SnSiO4 (space group P63) / HSE06 / density: 2.981 g cm⁻³ / average distance from each atom to its closest neighbor: 1.663 Å / a: 5.382 Å / unit-cell edge length c: 9.360 Å / average bond length from Si to its 4 closest atoms: 1.617 Å / average bond length from Sn to its 4 closest atoms: 1.916 Å
AuAg4In (space group Cmmm), (100) surface, 6.1 Å film / BEEF-vdW (remark: doubtful: it includes the strain energy of another functional's geometry) / surface energy σ: 0.75 J m⁻²
Au₃LaAs₂ (space group P1̄, no. 2) / MS1 (remark: doubtful: it includes the strain energy of another functional's geometry) / formation energy: -0.57 eV/atom
ordered Mg₀.₁₂₅Cd₀.₆₂₅Hg₀.₂₅Te (space group Pm, no. 6) / LDA / N(E) within ~0.4 eV of EF: 0.431 states/eV per atom
PdAsN (space group P2₁3, no. 198) / r2SCAN / average volume per atom: 13.5 Å3/atom
Cu2Sb-type AlMnGe (space group P4/nmm, no. 129), Pd incorporated on the Mn sublattice (Pd_Mn), substitution level 1/8 / r2SCAN / a: 3.920 Å / unit-cell edge length c: 5.955 Å / average distance from the impurity site to the 12 nearest atoms: 2.700 Å / relative change in volume per atom: 2.704 %
AlNi (space group P2₁3, no. 198) / r2SCAN / N(E) within ~0.4 eV of EF: 0.370 states/eV per atom
Sn₄CuCo (space group P4/mmm, no. 123) / r2SCAN / N(E) within ~0.4 eV of EF: 0.420 states/eV per atom
orthorhombic Sb2Se3 (space group Pnma), Cl substituting for Se (3-fold site), 1 in 24 / PET-MAD-S 1.6+D3(BJ) (machine-learned potential) / energy of substitution: -0.68 eV
CdGa4P4Se (space group Cm) / GAM / directionally averaged hole effective mass (harmonic mean): 0.327 m₀
BiTi₄N₂S (space group P6̄m2, no. 187), (112̄0)-oriented surface, 4.8 Å thin film / r2SCAN / surface energy σ: 1.42 J m⁻²
Se₈TeO₃ (space group C2, no. 5) / r²SCAN+rVV10 / formation energy: -0.07 eV/atom
TaW2Mo5 (space group I4/mmm), neutral W vacancy, 32-atom cell, from the pure elements / HSE06 (remark: doubtful: it includes the strain energy of another functional's geometry) / E_f: 4.73 eV
ordered Mg₀.₅Zn₀.₅Ga₃ (space group P4/mmm, no. 123), neutral Mg-site vacancy (V_Mg), 32 atoms per supercell / HSE06 / N(E) within ~0.4 eV of EF: 0.332 states/eV per atom
LaPd3Ge (space group Imma) / PBEsol / N(E) within ~0.4 eV of EF: 0.515 states/eV per atom / Hill-averaged shear modulus GH: 29.12 GPa / VRH Young's modulus: 79.51 GPa / polycrystalline Poisson's ratio ν (Hill average): 0.365 / polycrystalline P-wave velocity: 3.888 km s⁻¹ / polycrystalline transverse sound velocity: 1.792 km s⁻¹
Ti₃Nb₂C₅ (space group R3̄m, no. 166), neutral C-site vacancy (V_C) (site 1 of 3), 40 atoms per supercell / r²SCAN+SOC / N(E) within ~0.4 eV of EF: 0.287 states/eV per atom